First-principles data

formula; system; method; remark; result
amorphous InGaZnO4 of low density (4.75 g/cm³); In atom (bonded to 4 O at 2.02 to 2.10 Å), defect-free, quenched sample 4; r2SCAN with semicore states; "such values missed their lab check, which had only other elements; a learned potential made the glass"; quadrupole coupling C_Q of ¹¹⁵In 383 MHz
methylated a-SiO2 (SiOCH model) with 2.8 Si-CH3 and 1.4 OH per nm²; reaction O-H* + Ru(C6H6)(chd) → O-Ru(C6H6)(chd·H)* (Ru(C6H6)(chd) = (benzene)(1,3-cyclohexadiene)ruthenium), surface cell area 1.45 nm²; ωB97M-V//r2SCAN+rVV10; "r2SCAN+rVV10 missed its lab check on barriers; a lower path may exist; one patch of a glass that a learned potential made; the slab may have a lower form"; "activation barrier (from the adsorbed state) 1.04 eV; transition-state energy (relative to the separated reactants) 0.13 eV"